DFT results

Rh vacancy on the Si-terminated (011) surface of MnP-type RhSi, lowest-energy termination, no surface reconstruction
functional: DFT-r2SCAN
remark: not checked against measurements; a lower path may exist
harmonic TST attempt frequency for the [100] hop: 910 THz
absolute value of the imaginary vibrational frequency at the transition state, along [100]: 1.7 THz

Pd vacancy on the Pd-terminated (11$\bar{2}$0) surface of Fe$_2$P-type Pd$_2$Si, lowest-energy termination, no surface reconstruction
functional: DFT-r2SCAN
remark: not checked against measurements; the vibrations may not be converged with the k-points; this ideal face wouldn't be stable in equilibrium; the crystal distorts easily, so it may depend on the cell; may be far off, as the crystal is nearly unstable
harmonic TST attempt frequency for the [001] hop: 0.24 THz